Calculated properties

rhombohedral CdLa2MnO6 in R3, R3 order with 57% unlike pairs
functional: mBEEF
net spin moment: 0.30 μ_B/atom

orthorhombic CoNi3Si4 in Pmc21, -1.5% biaxial strain in the (001) plane
functional: r2SCAN
average volume per atom: 11.6 Å³ per atom

tetragonal TaAg6Sb in P4/mmm
functional: PBEsol
remark: without LO-TO splitting
highest Γ-point phonon frequency: 163 cm^-1

monoclinic XeF3 in P21/c
functional: rVV10
average volume per atom: 18.2 Å³ per atom

tetragonal ordered In0.5Ga0.5Se in P42/m
functional: r2SCAN
50th-percentile optical transition energy: 4.568 eV

AuIn2SnBi in P3m1
functional: WC
average volume per atom: 26.7 Å³ per atom

tetragonal CoZn6Pd in P4/mmm, at 10 GPa
functional: r2SCAN
average volume per atom: 12.4 Å³ per atom

trigonal ordered HfS0.4Se1.2Te0.4 in P3m1, +1.2% biaxial strain in the (0001) plane
functional: LDA
density of states N(E) averaged over approximately E_F ± 0.4 eV: 0.217 states/eV per atom

HfRhAgSn in F-43m
functional: MS1
density of states N(E) averaged over approximately E_F ± 0.2 eV: 0.269 states/eV per atom
⟨v_F⟩: 3.193 10⁵ m/s

hexagonal TiNi6Ge6 in P6/mmm
functional: PBEsol
remark: without LO-TO splitting
highest Γ-point phonon frequency: 362 cm^-1

V5Pd in P4/mmm, -0.8% biaxial strain in the (001) plane
functional: optB88-vdW
density of states N(E) averaged over approximately E_F ± 0.2 eV: 1.160 states/eV per atom

hexagonal NaCdCO3F in P-6m2
functional: r2SCAN+D4
calculated bandgap energy: 2.93 eV